Computed values

transition-state theory on rev-vdW-DF2//r²SCAN+rVV10 (no better than guessing on published processes) run on bare Rh(111) versus amorphous Si3N4 with 4.3 NH2 and 4.3 NH per nm², initial uptake of MoF6 with no inhibitor, precursor at 10 Pa (remark: this method missed its lab check on sticking probabilities; first steps on ideal surfaces, not a film's selectivity; one patch of a glass that a learned potential made; the limits are for a further step that takes 1 s or no time; the slab has a lower form; this approach missed its lab check on selectivity) finished: lower limit of log10 of the uptake-rate ratio Rh(111)/Si3N4 at 250 °C = -9.0, lower limit of log10 of the uptake-rate ratio Rh(111)/Si3N4 at 400 °C = -9.4, lower limit of log10 of the uptake-rate ratio Rh(111)/Si3N4 at 550 °C = -9.6, upper bound on log10 of the uptake-rate ratio, Rh(111) to Si3N4, at 250 °C = 1.8, upper bound on log10 of the uptake-rate ratio, Rh(111) to Si3N4, at 400 °C = 1.9, upper bound on log10 of the uptake-rate ratio, Rh(111) to Si3N4, at 550 °C = 1.9